{"formula": "aqueous [Bi(NH3)3(H2O)5]³⁺", "case": "distorted dodecahedral, singlet", "xc": "B3LYP-D4/C-PCM with no outer waters", "highest ν_harm [1/cm]": 3843}
{"formula": "La₂Hf₂O₇ (amorphous)", "case": "reaction La-O + H2O → La-OH + H-O of one molecule with one La-O bond, site: one bond selected for low TS energy, length: 2.42 Å, attacked La neighbours: 6 O, leaving O neighbours: 1 Hf + 2 La, angles to the bond at O: 104°, 131°", "xc": "r2SCAN on r2SCAN+rVV10 geometries", "remark": "the same calculation in r2SCAN+rVV10 missed its lab check on reaction energies; a learned potential made the glass; other bonds change too; the search is unsure in glasses with a metal; the attacked bond doesn't fully break; the energy may include a settling of the glass", "product-state energy with the free molecule plus empty glass as the zero of energy (negative = more stable) [eV]": -1.06}
{"formula": "Zr substituting for one Co atom at a depth of 0.1 Å in Co/Si-terminated CoSi(100)", "xc": "rev-vdW-DF2", "remark": "this method missed its lab check on pure metals", "segregation energy E_seg with respect to the same type of site at a depth of 4.3 Å (negative if this site is favoured) [eV]": -2.62}
{"formula": "monoclinic As₂Se₃", "case": "chromium-for-arsenic substitution, occupying 4e with 3 Se neighbours at an average 2.42 Å", "xc": "r2SCAN+rVV10 with HSE06 band edges", "remark": "this method missed its lab check on levels", "zero-phonon energy for hole capture at a centre of charge -1 [eV]": 1.40, "relaxation energy for hole capture in charge state -1 [eV]": 0.27, "mean phonon energy of the q → q + 1 hole-capture transition with q = -1 [meV]": 20, "Huang–Rhys factor (lower bound) for hole capture in the -1 charge state": 13.8, "crossing-point barrier for nonradiative multiphonon hole capture by the center in charge state -1 [eV]": 1.16, "photoluminescence linewidth at 300 K for recombination of a valence-band hole with the defect in charge state -1 [eV]": 0.29}
{"formula": "Rh interstitial in a-SrTiO₃", "case": "total charge +1, sample mean over the set of cells", "xc": "r2SCAN+rVV10 on r2SCAN geometries", "remark": "not checked against measurements; a learned potential made the glass", "migration barrier over 10 Å from the lowest-energy site [eV]": 2.56}
{"formula": "bare Si(111), with adatoms and rest atoms (2×2)", "case": "reacted BCl3 (split into BCl2 (on Si) and Cl (on Si)), coverage 0.65 per nm²", "xc": "r2SCAN on r2SCAN+rVV10 geometries", "remark": "the real surface's full reconstruction is left out; other products may be lower", "change in vacuum level on adsorption (after minus before) [eV]": 0.12}
{"formula": "monoclinic (P21/c) HfO2 with Al on 6.25% of the cation sites and Nb on 6.25% of the cation sites", "case": "clamped to the polar phase's (001) plane at +2% biaxial strain, in its own lowest orientation, one quasi-random Hf28Al2Nb2O64 cell", "xc": "r2SCAN+rVV10", "average bond length of Al [Å]": 1.941, "average bond length of Nb [Å]": 2.035}
{"formula": "amorphous In-Ga-Zn-O (In:Ga:Zn = 3:1:2)", "case": "Zn atom (neighbours O at 1.96, 1.98 and 2.00 Å; H at 1.64 Å; nearest metal Zn at 3.05 Å; 1.64 Å from the defect) at interstitial H (charge -1; as H on metal; nearest metals Zn at 1.6 Å, Zn at 1.8 Å, Zn at 3.0 Å, Zn at 3.6 Å and Ga at 3.7 Å)", "xc": "LAK ΔSCF on r2SCAN geometries", "remark": "not checked against measurements; a learned potential made the glass; usually not the lowest form at this charge; includes a lasting rearrangement of the glass; without the cell's charged background, about 0.2 eV higher per unit of positive charge", "Zn 2p core-level binding energy shift relative to the Zn average in the defect-free film [eV]": 0.00}
{"formula": "HCN adsorbate on Si-terminated NbSi₂(101̄2) bearing 2.0 N atoms nm⁻²", "case": "supercell area of 1.53 nm²", "xc": "optB88-vdW//rev-vdW-DF2", "remark": "the same calculation in rev-vdW-DF2 missed its lab check on clean surfaces; the surface itself rearranges; the search may have missed a lower arrangement of the layer", "E_ads (negative if bound) [eV]": -2.08, "ΔΔE_ads vs. clean surface (positive = weaker binding) [eV]": 0.04}
{"formula": "Lu substituting for Al at the 180° domain wall on (101̄0) in wurtzite AlN", "case": "zigzag IDB*, defect charge 0 e, 1 defect/185 Å² of domain wall", "xc": "LDA on r2SCAN+rVV10 geometries", "remark": "not checked against measurements", "defect–wall interaction energy, with attraction counted as positive [eV]": 0.060, "defect energy offset between the two domains, magnitude [eV]": 0.000}
{"formula": "a single In adatom at a close-packed step of Au(100)", "xc": "RPBE", "remark": "the same calculation in r2SCAN+rVV10 missed its lab check on metal adatoms", "Ead at the lower side of the step edge (isolated-atom reference, negative = stable) [eV]": -2.644}
{"formula": "the reaction Rh(hfac)(CO)2* → Rh(CO)2* + hfac* on Rh(111) precovered with 4.5 C2H5 per nm²", "case": "1.57 nm² cell, hfac: hexafluoroacetylacetonate", "xc": "harmonic transition-state theory on RPBE//rev-vdW-DF2", "remark": "may be too fast, as any rise to the separated fragments isn't counted", "log10 of the reactive sticking coefficient at 300 °C, neglecting site blocking by the layer": -42.9}
{"formula": "wurtzite GaN with Ca on 16.7% of the cation sites and Si on 16.7% of the cation sites", "case": "(0001) film at 0% biaxial strain, one quasi-random Ga32Ca8Si8N48 cell, single domain", "xc": "r2SCAN", "remark": "the same calculation in r2SCAN+rVV10 missed its lab check", "clamped-film piezoelectric coefficient d33,f along the film normal [pm/V]": 2.07}
{"formula": "bare Cu2O(111)", "case": "N atom (bonded to 2 C, and to Cu of the surface) of intact adsorbed pyridine, coverage 0.81 per nm²", "xc": "HSE06 ΔSCF on r2SCAN+rVV10 geometries", "remark": "not checked against measurements; another termination may be more stable; the surface is metastable, as it has a lower form; includes a rearrangement of the slab; less sure, as electrons probably drifted into a level that the hole pulls down", "core-level N 1s binding-energy shift relative to N bonded to 2 C in gaseous pyridine [eV]": 0.97}
{"formula": "the aqueous oxidation of the Ge-Si bond of Ge(OH)3-SiH3 (a cluster model of SiGe) by H2O2 with HF", "case": "3 further explicit waters, etchant at 1 mol/L, its parts already together, multistep oxidation", "xc": "ωB97M-V/C-PCM//B3LYP-D4", "remark": "this method missed its lab check", "G_rel of the reactant complex (RC) at 25 °C, with the infinitely separated reactants set to zero [kJ/mol]": 9.6, "G_rel of the 1st TS (Si–F formation with 2-fold H transfer, 25 °C, separated reactants as reference) [kJ/mol]": 56.5, "relative Gibbs free energy of Int1 (bond unbroken, 25 °C, separated reactants = 0) [kJ/mol]": 13.5, "free energy of INT2 (bond broken, no replacement group bound) with respect to the isolated reactants at 25 °C [kJ/mol]": -1.3, "Gibbs free energy of INT3 relative to the free reactants at 25 °C (bond broken, nothing put in its place) [kJ/mol]": -40.7, "Gibbs energy of the fourth transition state relative to the separated reactants (Ge-O forms, O-O breaks and 2 H transfers, 25 °C) [kJ/mol]": 48.3}
{"formula": "ZrSiO4", "sg": "I41/amd", "case": "F on O's site next to La on Zr's site, charge +1, spin 1/2, about C1 symmetry, nucleus: Si with 4 O at 1.61 to 1.66 Å, 2.87 Å from the atom with the most spin", "xc": "HSE06", "remark": "the defect's images may have set the spin's place; the isotropic part lacks core polarization", "isotropic ²⁹Si hyperfine parameter A_iso [MHz]": 13.1, "anisotropic HF interaction constant b for ²⁹Si (defined by A∥ = a + 2b) [MHz]": -0.56}
{"formula": "amorphous In-Zn oxide (In:Zn = 2:1)", "case": "O atom (bonded to 2 In and 1 Zn; 3.94 Å from the defect) at interstitial H (charge +1; as a hydroxyl; nearest metals In at 2.7 Å, In at 2.8 Å, Zn at 2.8 Å, In at 2.9 Å and In at 3.1 Å)", "xc": "LAK on r2SCAN geometries", "remark": "such values missed their lab check; a learned potential made the glass", "¹⁷O NMR quadrupolar coupling parameter C_Q [MHz]": 3.81}
{"formula": "alpha-Al₂O₃", "sg": "R3̄c", "case": "platinum-for-aluminum substitution, charge 0, spin 1/2, about C1 symmetry, nucleus: O with 3 Al at 1.86 to 2.04 Å and 1 Pt at 2.03 Å, 2.03 Å from the atom with the most spin", "xc": "r2SCAN on HSE06 geometries", "¹⁷O NQCC [MHz]": -4.32, "spin density integrated over the atom's Voronoi cell [electrons]": 0.017}
{"formula": "Si2N2O", "case": "recoiling N atom, sinoite structure, axes c < b < a, bonded to 3 Si, 200-atom cell at 0 K, kicked along [-0.36 -1 0.1], 69° from pointing at a bonded neighbour, on a line that passes 0.2 Å from the O atom 4.1 Å ahead, one trajectory after a recoil of 17.2 eV", "xc": "r2SCAN molecular dynamics", "PKA displacement magnitude Δr(t = 25.71 fs) [Å]": 2.57, "PKA displacement magnitude Δr(t = 40.55 fs) [Å]": 3.10, "PKA displacement magnitude Δr(t = 60.74 fs) [Å]": 3.10, "PKA displacement magnitude Δr(t = 88.81 fs) [Å]": 3.00, "PKA displacement magnitude Δr(t = 130.91 fs) [Å]": 3.70, "PKA displacement magnitude Δr(t = 195.95 fs) [Å]": 3.99}
{"formula": "wz-Al₀.₇₅Sc₀.₂₅N:Zn,Si with 4.17% Zn and 4.17% Si as percentages of all cation sites", "case": "cell relaxed to zero stress, single Al₃₂Sc₁₂Si₂Zn₂N₄₈ SQS, lowest-energy polarization inversion path found with no imposed uniformity, 48 f.u.", "xc": "r2SCAN+rVV10", "remark": "not checked against measurements", "activation barrier for ferroelectric switching [meV per formula unit]": 77.2}
{"formula": "adsorbate-free Ir(111) surface", "case": "ordered monolayer of the alcohol C12H26O (R-OH → RO* + ½ H2, R = dodecyl), coverage 4.49 molecules nm⁻², 2 per surface cell", "xc": "r2SCAN+rVV10 on rev-vdW-DF2 geometries", "remark": "not checked against measurements", "surface work function prior to functionalisation [eV]": 5.64}
{"formula": "wurtzite AlN", "sg": "P6₃mc", "case": "germanium–sulfur defect pair (Ge_{Al}–S_{N}), charge 0, atom: S with 3 Al at 2.22 to 2.25 Å and 1 Ge at 2.49 Å, part of the defect", "xc": "r2SCAN ΔSCF", "remark": "such values missed their lab check, which had only other elements", "S 2p core-level binding energy shift relative to substitutional S on the N site in charge state +1 [eV]": -0.76, "S 2p BE shift due to initial-state effects, relative to the S-on-N defect at q = +1 [eV]": -0.55, "final-state screening term in ΔEB(S 2p) relative to S_N(q = +1) [eV]": -0.21}
{"formula": "AlNi", "sg": "Pm3̄m", "case": "adsorbed C* on the (110) facet, bulk-terminated (5 4 1̄) vicinal surface with [11̄1] steps and 10.5 Å wide terraces, C in a step site with 9.9 Å of step per C, coordinated to 1 Ni of the step edge, 1 Ni of the terrace, 1 Al of the step edge and 1 Al of the terrace", "xc": "PBEsol", "remark": "not checked against measurements", "E − E(most stable terrace site) [eV]": 0.12}
{"formula": "lone indium adatom on otherwise adsorbate-free β-Mo₂N(001)", "xc": "rev-vdW-DF2", "remark": "the same calculation in r2SCAN+rVV10 missed its lab check on barriers", "lowest-barrier direction's hop activation energy [eV]": 0.516}